Calculated properties

Calculations on p-type transport in CsCa(N3)3·H2O (space group P-1) with r²SCAN+SOC (remark: The holes are so heavy that they may hop rather than move in bands, which the calculation assumes) yield a S (900 K, doping 1e+18 cm⁻³) of 838 μV K⁻¹, a S (900 K, doping 1e+19 cm⁻³) of 639 μV K⁻¹, a S (900 K, doping 1e+20 cm⁻³) of 441 μV K⁻¹ and a S (900 K, doping 1e+21 cm⁻³) of 247 μV K⁻¹. Calculations on KLiSi2O5 (space group P21) (at 600 K) with DFT-r2SCAN yield a phonon thermal conductivity (κ_ph) of 1.7 W/(m·K), an isotopically pure lattice thermal conductivity of 1.7 W/(m·K), a polycrystalline lattice thermal conductivity (100 nm grain size) of 1.7 W/(m·K), a lattice contribution to the thermal diffusivity of 0.62 mm²/s, a C_V/V of 2.76 MJ/(m³ K) and a heat-capacity-weighted mean anharmonic linewidth relative to frequency (%) of 5.9.